| formula | symmetry | case | functional | result | measured |
|---|---|---|---|---|---|
| NiPtSi | P$\bar{6}$2m, no. 189 | - | DFT-r2SCAN | formation energy from the elements -0.62 eV atom⁻¹ | - |
| NpN | Fm-3m | - | DFT-r2SCAN | calculated density 13.63 g/cc; cohesive energy 6.13 eV atom⁻¹ | density = 14.191 g/cm³ (X-ray density) |
| Yb$_2$SbH | P4/nmm, no. 129 | - | r²SCAN+rVV10 | net magnetic moment μ 0.00 μ_B/atom | - |
| ZnTe, doped with 10^17.05 cm⁻³ P, grown at 720 °C with anion share 1 | - | - | VASP (PBEsol with hybrid band edges) | log₁₀ of the hole density in cm⁻³ 17.16; acceptor ionization energy E$_A$ 0.0447 eV; log₁₀(compensating charge density/cm⁻³) 13.61; dopant supersaturation -0.249 eV | - |
| K$_2$CdBr$_2$F$_2$ | I4/mmm, no. 139 | - | DFT-r2SCAN | electron density-of-states effective mass 0.46 m₀; lightest principal electron mass 0.38 m₀; maximum directional electron effective mass 0.53 m₀; vertical energy gap from the conduction band edge to the next band up 3.49 eV; hole density-of-states effective mass 6.49 m₀; m$_h$* along the lightest direction 2.78 m₀ | - |
| TbScCl6 | R-3 | (01-12) surface | r²SCAN+rVV10 | E$_{ads}$ of CO (this calculation's functional) -0.73 eV | - |
| V3Pt | Pm-3m | (110) surface | DFT-PBE | surface energy per unit area 2.33 J/m^2 | - |
| Hg-doped Ga$_{32}$In$_4$N$_{36}$ | - | - | VASP (PBE) | trap level above the valence band edge 0.4522 eV; classical barrier for hole capture 0.281 eV; temperature of the DLTS peak 247 K; PL emission energy 2.26 eV | - |
| NaVTeO$_6$ | R3, no. 146 | - | r²SCAN+U | net magnetic moment μ 0.00 μ_B/atom | - |
| Ni$_2$ZrSb | Fm$\bar{3}$m, no. 225 | - | DFT-PBE | V/N 15.8 Å³/atom | - |
| 10 µm of 2H-BP, doped to 1e16 cm⁻³ | - | - | VASP (mBJ) | V$_{BR}$ 323 V; critical breakdown field 1.14 MV/cm; E-field for an electron avalanche coefficient of 10⁴ cm⁻¹ 1.18 MV/cm | - |
| Cs$_3$Ta$_6$Sn$_2$Sb$_8$ | R$\bar{3}$m, no. 166 | - | r²SCAN+rVV10 | net magnetic moment μ 0.00 μ_B/atom | - |